{"formula": "CaLaTe4Y2", "sg": "P2/m", "xc": "r2SCAN", "volume [Å³ per atom]": 31.2}
{"formula": "TaNb", "sg": "P4/mmm", "xc": "PET-OMat-S (machine-learned potential)", "volume [Å³ per atom]": 18.3}
{"formula": "GePd3Sr", "sg": "Imma", "xc": "PET-OMat-S (machine-learned potential)", "volume [Å³ per atom]": 21.4}
{"formula": "Ca2TaO3", "sg": "Immm", "xc": "PBEsol", "volume [Å³ per atom]": 12.0}
{"formula": "Cs2RuCl2Br4", "sg": "I4/mmm", "xc": "SevenNet-0 (machine-learned potential)", "remark": "doubtful: it relaxed to a cell whose proportions differ from the given one's by over 8%", "volume [Å³ per atom]": 35.8}
{"formula": "ZnLa2C2", "sg": "I4/mmm", "xc": "MACE-MPA-0 (machine-learned potential)", "volume [Å³ per atom]": 20.0}
{"formula": "double perovskite Ba2CdWO6", "sg": "Fm-3m", "xc": "PBEsol", "volume [Å³ per atom]": 14.5}
{"formula": "F6NaW", "sg": "Fm-3m", "xc": "PET-OMat-S (machine-learned potential)", "volume [Å³ per atom]": 19.3}
{"formula": "ordered Mg0.2Cd0.4Hg0.4S", "sg": "R3m", "case": "at 4 GPa", "xc": "r2SCAN", "volume [Å³ per atom]": 23.7}
{"formula": "O1-NiO2", "sg": "P-3m1", "xc": "LDA", "volume [Å³ per atom]": 9.2}
{"formula": "Au2NiPd3", "sg": "P4/mmm", "xc": "vdW-DF-cx", "volume [Å³ per atom]": 14.9}
{"formula": "TaRhAuZn", "sg": "I-4m2", "xc": "PET-OMat-S (machine-learned potential)", "volume [Å³ per atom]": 15.7}